With PBEsol on HSE06 bands with spin–orbit coupling, we obtain for electrons in chalcopyrite CuBS$_2$ a phonon cutoff energy of 86 meV.
With PBEsol with spin–orbit coupling, we obtain for YZnSn (space group P63/mmc) a phonon cutoff energy of 27 meV.